DFT results

Compound, Symmetry, System, Method, Highest zone-centre vibration of the computed cell [cm⁻¹], Energy relative to the unstrained cell [meV/atom], "Mean in-plane stress, positive in tension [GPa]"
orthorhombic LaMn2Ge2N, Cmmm, -1% biaxial strain in the (001) plane, PET-OMat-S (machine-learned potential), 457.0, 1.562, -1.500